Computed values

At the HSE06 level, CsRbAu₂SSe (Amm2) shows a formation energy from the elements of -0.82 eV atom⁻¹.
According to GAM, RaIrPtO₆ (radium iridium platinum oxide) (P3̄1c) (remark: doubtful) has a ΔE relative to the P312 configuration of 0.028 meV atom⁻¹.
According to r2SCAN+D3(BJ), Ga₄Al₄Se₇S (P3m1) (at 3 GPa) has a V/N of 22.5 Å³/atom.
According to N12, Sn₂C₇Si (Cm) has a DOS within ~0.2 eV of E_F of 0.030 states/eV per atom.
According to HSE06+D3(BJ), TiMoSe4 (Cm) has a formation energy from the elements of -0.87 eV atom⁻¹.
According to PET-OMAD-S (machine-learned potential), PdTe (palladium telluride) (Fm3̄m) has an incompressibility of 109 GPa.
At the SCAN+rVV10 level, β-cristobalite SiO₂ (I4̄2d) (+2.4% biaxial strain in the (100) plane, other dimensions held) shows an effective mass of electrons of 0.55 m_e. In experiments on SiO2 (amorphous), the electron mass is 0.5 m_e (film, tunnelling effective mass, thermally grown thin oxide, Fowler-Nordheim tunnelling).
At the HSE06 level, the Mo-Nb compound Mo₃Nb₇ (C2/m) (on the lattice of Ta3Nb7) shows a calculated E_g of 0.00 eV.
At the HSE06 level, the Mg-Sn compound Mg₇Sn (Fm3̄m) (+3% biaxial strain in the (001) plane) shows a calculated E_g of 0.00 eV.
At the r2SCAN level, SnGe4S3Te2 (R3m) (+1.6% biaxial strain in the (0001) plane) shows an effective mass of electrons of 0.27 m_e.
At the r2SCAN level, MnBGe (P21/m) shows an average distance from the Ge site to the atoms in its nearest-neighbour shell of 2.131 angstrom.
At the SevenNet-l3i5 (machine-learned potential) level, SrAl₂SnO₆ (strontium aluminum tin oxide) (R32) shows a formation energy from the elements of -2.43 eV atom⁻¹.
According to PET-OMat-S (machine-learned potential), MgLa₂SiO₆ (R3̄) (-3.6% biaxial strain in the (0001) plane) has a V/N of 10.8 Å³/atom.
According to PET-MAD-S 1.6 (machine-learned potential), La₂GaTe (lanthanum gallium telluride) (P4/mmm) (remark: without LO-TO splitting) has a maximum zone-center phonon frequency (no LO-TO splitting) of 150 cm-1.
According to SevenNet-l3i5 (machine-learned potential), TiFeAl (I4mm) (remark: doubtful: it relaxed to a cell whose proportions differ from the given one's by over 8%) has a V/N of 13.3 Å³/atom.
According to PBEsol, In₇P₄Sb₃ (R3m) has a V/N of 29.2 Å³/atom.
At the HSE06@PBE level, MgPbSSe (R3m) shows a calculated E_g of 1.22 eV.
According to PBEsol, HgBeP (mercury beryllium phosphide) (P6₃/mmc) has a DOS within ~0.2 eV of E_F of 0.282 states/eV per atom.
According to BLYP, AgBGe4N4 (P-43m) has a V/N of 33.1 Å³/atom.
According to PBEsol, WMoO6 (R3m) (-1.5% biaxial strain in the (0001) plane) (remark: doubtful) has a hole effective mass m_h* harmonically averaged over directions of 1.684 m_e.
According to HISS, CuAl8 (I4/mmm) (on the lattice of NbAl8) has a calculated E_g of 0.00 eV.
At the PET-MAD-S 1.6 (machine-learned potential) level, the In-Y-Al compound InYAl (P6̄2m) shows an arithmetic mean of the Voigt and Reuss shear moduli of 31.19 GPa, a Young's modulus (Voigt–Reuss–Hill average) of 79.18 GPa, an elastic stiffness constant C11 of 97.16 GPa, an elastic stiffness constant C12 of 31.01 GPa, an elastic stiffness constant C13 of 45.83 GPa and an elastic stiffness constant C33 of 75.23 GPa.
According to PBEsol, the Fe-Pt-Au-Ir compound Fe₂PtAu₃Ir₂ (Pmmm) has a V/N of 14.8 Å³/atom.
According to sX-LDA, BaSrO₄ (barium strontium oxide) (C2/m) (at 12 GPa) has an optical absorption threshold at 10 per micron of 7.863 eV, a 589 nm reflectivity of 9.714 %, a refractive index at 589 nm of 1.906, an optical constant k at λ = 589 nm of 0.000, a refractive index at 193 nm of 2.122 and an optical constant k at λ = 193 nm of 0.038.